Computed values

At the r2SCAN level, Cu substituting for Pd in MgHfPd2 (P63/mmc) (1 in 16) shows a unit-cell parameter a of 4.376 angstrom, a lattice parameter c of 8.456 angstrom, a mean dopant-site bond length (CN = 11) of 2.790 angstrom and a ΔV_atom/V_atom of -0.402 %.
At the r2SCAN level, a (11-20) slab of rhombohedral ordered Mg0.4Zn0.6S0.8Te0.2 (R3m, no. 160) (3.9 Å thick film) shows an electron affinity of 3.14 eV.
At the r2SCAN level, Sb replacing Se (SbSe) in monoclinic CaSeO3 (P21/c, no. 14) (site fraction 1/8) shows a calculated largest energy gap near the Fermi level of 3.147 eV and a calculated electronic gap between occupied and empty levels of 0.955 eV.
According to LDA, F replacing O (FO) (site 2 of 3) in monoclinic CsTaP2O8 (C2/m, no. 12) (site fraction 1/24) (remark: doubtful: it includes the strain energy of another functional's geometry) has an energy of substitution of 1.12 eV.
At the EAM (force field) level, a (100) slab of orthorhombic FeCoPt (Imm2, no. 44) (6.6 Å thick film) shows a surface energy γ of 2.68 J/m^2.
At the HSE06 level, Si replacing Ge (SiGe) in cubic CaYAuGe (F-43m, no. 216) (site fraction 1/8) shows an energy of substitution of 0.46 eV.
According to SevenNet-l3i5 (machine-learned potential), monoclinic ordered Pb4Se1.5S1.5 (C2/m, no. 12) (remark: doubtful: the cell and its end members may not have kept one structure) has an energy of mixing ΔE_mix (reference states: Pb4S3 and Pb4Se3, both in space group R-3m) of -4.936 meV atom⁻¹.
At the r2SCAN+SOC level, B replacing C (BC) in rhombohedral Hf2ZrC2 (R-3m, no. 166) (site fraction 1/14) shows a DOS near E_F (about ±0.4 eV) of 0.466 states/eV per atom.